DFT-r2SCAN run on BiCdSrH [P4/nmm] finished: E_form = -0.57 eV per atom
DFT-r2SCAN run on IrBaSbO6 [P312] finished: E_form = -1.71 eV per atom
DFT-r2SCAN run on NiFe2 [Cmcm] finished: E_form = -0.04 eV per atom
r2SCAN+rVV10 run on Fr2PtSb [Amm2] finished: E_form = -0.43 eV per atom
r2SCAN+rVV10 run on C8H14N4O4 [P-1] finished: E_form = -0.45 eV per atom
r2SCAN+rVV10 run on NpTl3Sb3Se8 [R-3m] finished: E_form = -0.61 eV per atom
r2SCAN+rVV10 run on YScTe2 [R-3m] finished: E_form = -1.41 eV per atom
DFT-r2SCAN run on Ni2Ba2Sb2N [C2/m] finished: E_form = -0.70 eV per atom